Formula, Symmetry, Case, Functional, Remark, Result
rhombohedral In2Al3P3Sb2, "R3m, No. 160", "Cd incorporated on the In sublattice (Cd_In) (next to 1 P and 3 Sb), site fraction 1/8", r²SCAN+D3(BJ)-ATM, "doubtful: the moment doesn't fit the electron count, so bands are partly filled on this k-mesh", net magnetic moment of the simulation cell (spin only) 0.554 μB; highest spin magnetic moment among all atomic sites 0.077 μB
Au2Bi3, P63/mmc, "Ag substituting for Au, 1 in 12", DFT-r2SCAN, -, lattice constant a 4.831 Å; cell length c 13.59 Å; average distance from the dopant site to its 8 nearest neighbors 3.021 Å; ΔV_atom/V_atom 0.070 %
orthorhombic Ca2Zn3InGa4, "C222, No. 21", "Hf incorporated on the Ca sublattice (Hf_Ca), site fraction 1/6", DFT-HSE06, -, DOS within ~0.4 eV of EF 0.210 states/eV per atom
rhombohedral Cd5Sn3Se8, "R-3m, No. 166", "neutral Sn vacancy defect (Vac_Sn), 32-atom supercell, referenced to the pure elements", DFT (LDA), doubtful: it includes the strain energy of another functional's geometry, E_f 1.19 eV
CuMoO4-III, -, "Co incorporated on the Mo sublattice (Co_Mo), site fraction 1/4", DFT-r2SCAN, not the ground state, net magnetic moment of the simulation cell (spin only) 5 μB; highest spin magnetic moment among all atomic sites 1.244 μB
monoclinic FeIr5, "Cm, No. 8", -, PBEsol+DMFT, -, highest long-lived on-site d-electron moment in the paramagnetic (PM) phase 1.917 μB; max. instantaneous d moment 2.487 μB; quasiparticle mass enhancement 2.146
orthorhombic CaPtSb, "Pnma, No. 62", "Bi incorporated on the Sb sublattice (Bi_Sb), site fraction 1/8", DFT-PBEsol, -, DOS within ~0.4 eV of EF 0.384 states/eV per atom
orthorhombic Nb6Mo5Ru(001) surface, "Immm, No. 71", 6.8 Å thick film, r²SCAN+D3(BJ)-ATM, -, DOS within ~0.2 eV of EF 1.149 states/eV per atom
GaAl4N5, I4/m, -, DFT (LDA), doubtful: it includes the strain energy of another functional's geometry, formation energy from the elements -1.37 eV per atom
orthorhombic PbS2, "Pnnm, No. 58", -, GW (G0W0@r²SCAN), -, theoretical bandgap energy 1.07 eV
tetragonal Sc2TiRh3(101) surface, "P4/mmm, No. 123", 11.9 Å thick film, DFT-r2SCAN, -, average distance from each atom to its closest neighbor 2.610 Å; z_max − z_min of the slab's atomic positions 10.88 Å; shortest interatomic distance 2.417 Å
Cs4Mg2Pb2As3P, Fmm2, -, WC, -, DOS within ~0.4 eV of EF 0.213 states/eV per atom
ZrSe2I2, C2/m, -, rVV10, -, formation energy from the elements -1.07 eV per atom
orthorhombic Y6PdCu5, "Cmmm, No. 65", "Mn incorporated on the Cu sublattice (Mn_Cu) (site 2 of 3), site fraction 1/15", DFT (LDA), doubtful: it includes the strain energy of another functional's geometry, substitution energy 1.68 eV
rhombohedral RuPdSi4, "R-3m, No. 166", -, PET-MAD-S 1.6 (machine-learned potential), -, compression modulus 146 GPa
tetragonal ordered Zr0.25Ti0.75O2, "P-4m2, No. 115", "neutral interstitial Ti (Ti_i), calculated in a cell of 48 atoms", DSH, "doubtful: the moment doesn't fit the electron count, so bands are partly filled on this k-mesh", theoretical maximum gap around the Fermi energy 1.868 eV; theoretical gap between the highest occupied and lowest unoccupied levels 0.000 eV; net magnetic moment of the simulation cell (spin only) 1 μB; highest spin magnetic moment among all atomic sites 0.692 μB
Sb2SeTe2, C2/m, -, HSE06+D3, -, lattice constant a 21.70 Å; lattice constant b 4.177 Å; cell length c 11.26 Å; volumetric mass density 6.284 g/cm³; average distance from each atom to its closest neighbor 2.907 Å; interaxial angle β in the conventional cell 116.1 deg
trigonal ordered GeS0.5Se0.5, "P3m1, No. 156", "Cl incorporated on the S sublattice (Cl_S) (site 1 of 3), site fraction 1/12", DFT-HSE06, doubtful: it includes the strain energy of another functional's geometry, substitution energy 0.44 eV
monoclinic LuBiO4, "P2/c, No. 13", -, DFT-HSE06, doubtful, theoretical bandgap energy 2.33 eV
monoclinic BaGeAs2O8, "C2/m, No. 12", -, evGW@r²SCAN, -, theoretical maximum gap around the Fermi energy 6.818 eV; theoretical gap between the highest occupied and lowest unoccupied levels 6.818 eV
MgVO3, Cmcm, "(110) surface, 9.3 Å film", PBEsol+SOC, -, electron affinity (EA) 3.48 eV
Ga3B2As5, Imm2, -, DFT-r2SCAN, -, theoretical maximum gap around the Fermi energy 0.852 eV; theoretical gap between the highest occupied and lowest unoccupied levels 0.852 eV
NbO2I, Pnma, "sheet, 1 layer", rev-vdW-DF2, -, fraction of incident light absorbed by the unsupported film at 589 nm 3.372 %; fraction of incident light absorbed by the unsupported film at 193 nm 12.61 %
CaLaO4, Cm, "(010) surface, 4.0 Å film", AM05, -, DOS within ~0.2 eV of EF 1.050 states/eV per atom